Q: What does HSE give for Ag2S3 (#43)?
A: The calculated minimum direct energy gap is 2.084 eV.

Task: estimate the GGA-PBEsol result for Ca2La2Pd2CuAg (Cm) (at 1.5 GPa).
Answer: density of electronic states g(E) within roughly 0.2 eV on either side of the Fermi level 0.680 states/eV per atom

Task: estimate the rev-vdW-DF2 result for As2Na2OSc2 (#139).
Answer: mean atomic volume 19.9 Å3/atom

Q: What does r²SCAN give for NiAs-type IrSn (P63/mmc) (at 6 GPa)?
A: The volume strain εV is -3.197 %.